First-principles data

eta2-CuAl, (0 1 0) slab; DFT-r2SCAN; E_vac − E_F 4.74 eV
La3YO [Pm-3m], (111) surface; r2SCAN+rVV10; E_vac − E_F 3.38 eV
PrNb2Ir2 [I4/mmm], (001) surface; DFT-PBEsol; E_vac − E_F 3.12 eV
ThCo₂Ni₃ [Cmmm], (1 3 0) slab; DFT-r2SCAN; E_vac − E_F 3.83 eV
EuNi₂Sb₂ [I4/mmm], (1 0 5) slab; r2SCAN+rVV10; E_vac − E_F 3.75 eV
V₂RhIr₅ [P4/mmm], (1 1 0) slab; DFT-r2SCAN; E_vac − E_F 4.60 eV
Ni₄Pt₅ [C2/m], (1 1 -2) slab; r2SCAN+rVV10; E_vac − E_F 5.08 eV
ordered Hf₀.₅Ti₀.₅B₂ [P6/mmm], (10-12) slab; DFT-r2SCAN; E_vac − E_F 4.36 eV
YMg2Si2 [P-3m1], (10-11) surface; DFT-r2SCAN; E_vac − E_F 4.05 eV